DFT results

We ran r2SCAN meta-GGA on C14 Laves phase Ru2Tm and found that its CIE 1976 lightness is 84, its CIE 1976 a* coordinate is 0.00, its yellowness (b*) is 3 and its CIELAB chroma C* is 3.
When AlAuTm in Pnma is calculated with r2SCAN meta-GGA, the CIE 1976 lightness is 79, the CIE 1976 a* coordinate is 0.00, the yellowness (b*) is 9 and the CIELAB chroma C* is 9.